Calculated properties

Task: estimate the PBEsol on HSE06 geometries result for Mn on Al's site in wurtzite AlN [P63mc] (charge 0, spin 2, about C3v symmetry, nucleus: Al with 4 N at 1.89 to 1.90 Å, 3.06 Å from the atom with the most spin, mean of 3 alike) (remark: the isotropic part lacks core polarization).
Answer: ²⁷Al Fermi contact coupling A$_{iso}$ 2.42 MHz and axial part b of the aluminum-27 hyperfine interaction (A∥ = A$_{iso}$ + 2b) 0.67 MHz